Simulation summary

With r²SCAN, we obtain for Cu interstitial at the As-core 90° Shockley partial dislocation in AlAs in F-43m (Burgers vector 1/6⟨112⟩, line along ⟨110⟩, glide plane (111), core structure: glide set, with the double-period reconstruction, one defect per 16.1 Å of line) (remark: this method missed its lab check in Si; includes the potential of a charged line, which depends on the cell) an Eb to the dislocation (Eb > 0 attractive), EF − E_VBM = 0.78 eV of 0.67 eV and an Eb to the dislocation (Eb > 0 attractive), EF − E_VBM = 1.18 eV of 2.11 eV.
Calculations on C_Ga at the As core of the vacancy-type Frank partial in GaAs in F-43m (Burgers vector 1/3⟨111⟩, line along ⟨110⟩, fault plane (111), lowest core structure found, one defect per 16.0 Å of line) with dielectric-dependent r2SCAN hybrid on r2SCAN geometries (remark: the same calculation in r2SCAN missed its lab check in Si; the clean core has a lower form, which was corrected for) yield an Eb to the dislocation (Eb > 0 attractive), EF at midgap, q_core = 0, q_bulk = +1 of 1.34 eV.
Calculations on W on Si's site at the Si core of the basal 90° Shockley partial in SiC in P63mc (4H polytype, Burgers vector 1/3⟨1-100⟩, line along ⟨11-20⟩, glide plane (0001), core structure: glide set, with the double-period reconstruction, one defect per 12.3 Å of line) with r²SCAN (remark: this method missed its lab check in Si) yield an Eb to the dislocation (Eb > 0 attractive), EF at midgap, q_core = 0, q_bulk = +1 of 1.19 eV, a binding energy to the dislocation in charge state +2 (positive = attractive) of 0.82 eV, a binding energy to the dislocation in charge state +1 (positive = attractive) of 1.14 eV and a binding energy to the dislocation in charge state 0 (positive = attractive) of 1.23 eV.
Calculations on boron interstitial at the 60-degree dislocation with a 1/2⟨110⟩ Burgers vector in Au in Fm-3m (Burgers vector 1/2⟨110⟩, line along ⟨110⟩, glide plane (111), one defect per 8.7 Å of line) with RPBE on PBEsol geometries (remark: the same calculation in r2SCAN missed its lab check in other metals) yield a defect–dislocation interaction energy, with attraction counted as positive of 0.31 eV.
With HSE06 on r2SCAN geometries, we obtain for Pd interstitial at the interstitial-type Frank partial dislocation in Si in Fd-3m (Burgers vector 1/3⟨111⟩, line along ⟨110⟩, fault plane (111), core structure: 5/7 ring, with every atom fourfold, one defect per 15.4 Å of line) (remark: the same calculation in r2SCAN missed its lab check) an Eb to the dislocation (Eb > 0 attractive), EF − E_VBM = 0.19 eV of 1.02 eV and an Eb to the dislocation (Eb > 0 attractive), EF − E_VBM = 0.8 eV of 1.02 eV.
Calculations on Re_Al at the 60° 1/2⟨110⟩ dislocation in Al in Fm-3m (Burgers vector 1/2⟨110⟩, line along ⟨110⟩, glide plane (111), one defect per 8.5 Å of line) with PBEsol (remark: the same calculation in r2SCAN missed its lab check) yield a defect–dislocation interaction energy, with attraction counted as positive of 0.13 eV.
With r2SCAN on PBEsol geometries, we obtain for substitutional V (Nb site) at the 1/2⟨111⟩ dislocation of screw character in Nb in Im-3m (Burgers vector 1/2⟨111⟩, line along ⟨111⟩, one defect per 8.5 Å of line) (remark: this method missed its lab check in other metals; relaxed with another moment than this method's) a defect–dislocation interaction energy, with attraction counted as positive of -0.02 eV.
With r²SCAN, we obtain for N_P at the In core of the 30° Shockley partial dislocation in InP in F-43m (Burgers vector 1/6⟨112⟩, line along ⟨110⟩, glide plane (111), core structure: glide set, with its core atoms paired along the line, one defect per 16.7 Å of line) (remark: this method missed its lab check in Si) an Eb to the dislocation (Eb > 0 attractive), EF − E_VBM = 0.56 eV of 0.37 eV and an Eb to the dislocation (Eb > 0 attractive), EF − E_VBM = 1.01 eV of 0.35 eV.
With PBEsol, we obtain for mixed 1/2⟨111⟩ dislocation (character angle 71°) with an W interstitial in W in Im-3m (Burgers vector 1/2⟨111⟩, line along ⟨111⟩, glide plane (110), one defect per 8.2 Å of line) (remark: the same calculation in r2SCAN missed its lab check; may not be converged with the cell's size) a defect–dislocation interaction energy, with attraction counted as positive of 9.46 eV.
With r²SCAN, we obtain for H on N's site at the threading edge (a-type) dislocation in AlN in P63mc (Burgers vector 1/3⟨11-20⟩, line along [0001], glide plane (1-100), core structure: 4 ring, one defect per 10.0 Å of line) (remark: this method missed its lab check in Si; the clean core has a lower form, which was corrected for; the core shifts or is rebuilt, so it depends on the defects' spacing) an Eb to the dislocation (Eb > 0 attractive), EF at midgap, q_core = 0, q_bulk = +2 of 3.82 eV, a binding energy to the dislocation in charge state +2 (positive = attractive) of 3.39 eV, a binding energy to the dislocation in charge state +1 (positive = attractive) of 3.83 eV, a binding energy to the dislocation in charge state 0 (positive = attractive) of 4.10 eV, a binding energy to the dislocation in charge state -1 (positive = attractive) of 5.80 eV and a binding energy to the dislocation in charge state -2 (positive = attractive) of 7.32 eV.
With r²SCAN, we obtain for N on Se's site at the Se core of the 30° Shockley partial in ZnSe in F-43m (Burgers vector 1/6⟨112⟩, line along ⟨110⟩, glide plane (111), lowest core structure found, one defect per 16.0 Å of line) (remark: this method missed its lab check in Si; includes the potential of a charged line, which depends on the cell) an Eb to the dislocation (Eb > 0 attractive), EF − E_VBM = 0.59 eV of 0.58 eV and an Eb to the dislocation (Eb > 0 attractive), EF − E_VBM = 1.77 eV of -0.19 eV.
Calculations on He interstitial at the 1/3⟨11-20⟩(0001) edge dislocation in Co in P6_3/mmc (Burgers vector 1/3⟨11-20⟩, line along ⟨1-100⟩, glide plane (0001), one defect per 8.7 Å of line) with r2SCAN on RPBE geometries (remark: this method missed its lab check in other metals; this method wrongly puts fcc cobalt below hcp) yield a defect–dislocation interaction energy, with attraction counted as positive of 0.53 eV.
With r²SCAN, we obtain for Cu on Ga's site at the threading mixed (a+c) dislocation in GaN in P63mc (Burgers vector 1/3⟨11-23⟩, line along [0001], glide plane (1-100), lowest core structure found, one defect per 10.4 Å of line) (remark: this method missed its lab check in Si; may not be converged with the cell's size) a binding energy to the dislocation in charge state -1 (positive = attractive) of 2.13 eV, a binding energy to the dislocation in charge state 0 (positive = attractive) of 2.33 eV and a binding energy to the dislocation in charge state -2 (positive = attractive) of 2.18 eV.
Calculations on Sn on Ag's site at the 1/2⟨110⟩ edge dislocation in Ag in Fm-3m (Burgers vector 1/2⟨110⟩, line along ⟨112⟩, glide plane (111), one defect per 9.9 Å of line) with PBEsol (remark: the same calculation in r2SCAN missed its lab check) yield a defect–dislocation interaction energy, with attraction counted as positive of 0.15 eV.
With dielectric-dependent r2SCAN hybrid on r2SCAN geometries, we obtain for Mg on Ga's site at the Ga core of the 90° Shockley partial in GaSb in F-43m (Burgers vector 1/6⟨112⟩, line along ⟨110⟩, glide plane (111), core structure: glide set, with the double-period reconstruction, one defect per 17.3 Å of line) (remark: the same calculation in r2SCAN missed its lab check in Si; includes the potential of a charged line, which depends on the cell; an electronic state is unsure) a binding energy to the dislocation in charge state -1 (positive = attractive) of 0.21 eV.
Calculations on Pd on Ge's site at the perfect screw dislocation in Ge in Fd-3m (Burgers vector 1/2⟨110⟩, line along ⟨110⟩, core structure: glide set, reconstructed with a double period, one defect per 16.1 Å of line) with r²SCAN (remark: this method missed its lab check in Si) yield an Eb to the dislocation (Eb > 0 attractive), EF − E_VBM = 0.05 eV of 1.36 eV and an Eb to the dislocation (Eb > 0 attractive), EF − E_VBM = 0.15 eV of 1.36 eV.
With dielectric-dependent r2SCAN hybrid on r2SCAN geometries, we obtain for Sn_Zn at an (a+c)-type threading mixed dislocation in ZnO in P6_3mc (Burgers vector 1/3⟨11-23⟩, line along [0001], glide plane (1-100), lowest core structure found, one defect per 10.4 Å of line) (remark: the same calculation in r2SCAN missed its lab check in Si; may not be converged with the cell's size) a binding energy to the dislocation in charge state +2 (positive = attractive) of 1.27 eV.
Calculations on interstitial Ag at the Cd core of the Frank partial of interstitial type in CdTe in F-43m (Burgers vector 1/3⟨111⟩, line along ⟨110⟩, fault plane (111), lowest core structure found, one defect per 18.5 Å of line) with HSE06 on r2SCAN geometries (remark: the same calculation in r2SCAN missed its lab check in Si; includes the potential of a charged line, which depends on the cell) yield an Eb to the dislocation (Eb > 0 attractive), EF − E_VBM = 0.93 eV of 0.60 eV and an Eb to the dislocation (Eb > 0 attractive), EF − E_VBM = 1.49 eV of 0.60 eV.
With PBEsol, we obtain for Ta-site V at an edge dislocation with b ∥ ⟨100⟩ in Ta in Im-3m (Burgers vector ⟨100⟩, line along ⟨011⟩, glide plane (011), one defect per 9.3 Å of line) (remark: the same calculation in r2SCAN missed its lab check) a defect–dislocation interaction energy, with attraction counted as positive of 1.01 eV.
Calculations on Si_Pt at the 60° 1/2⟨110⟩ dislocation in Pt in Fm-3m (Burgers vector 1/2⟨110⟩, line along ⟨110⟩, glide plane (111), one defect per 8.3 Å of line) with PBEsol (remark: the same calculation in r2SCAN missed its lab check in other metals) yield a defect–dislocation interaction energy, with attraction counted as positive of 0.79 eV.
With r²SCAN, we obtain for C interstitial at the Lomer dislocation in C in Fd-3m (Burgers vector 1/2⟨110⟩, line along ⟨110⟩, glide plane (001), core structure: 5/7 ring, one defect per 10.1 Å of line) (remark: this method missed its lab check in Si; the crystal between the cell's cores is strongly sheared) an Eb to the dislocation (Eb > 0 attractive), EF − E_VBM = 0.05 eV of 5.80 eV and an Eb to the dislocation (Eb > 0 attractive), EF − E_VBM = 3.5 eV of 7.45 eV.